crystal & case & functional & remark & ⁸⁷Sr hyperfine principal value A$_1$ (ordered by increasing magnitude) [MHz] & principal HFCC A(⁸⁷Sr), intermediate in magnitude [MHz] & ⁸⁷Sr A-tensor principal value A$_3$ (ordered by increasing magnitude) [MHz] \\
\hline
tetragonal strontium titanium oxide & ruthenium-on-titanium substitution, charge +1, spin 3/2, about C1 symmetry, nucleus: Sr with 12 O at 2.66 to 2.85 Å, 3.4 Å from the atom with the most spin, mean of 3 alike & HSE06 & some of the distortion may be the host's own; the isotropic part lacks core polarization & -0.33 & -0.35 & -0.70 \\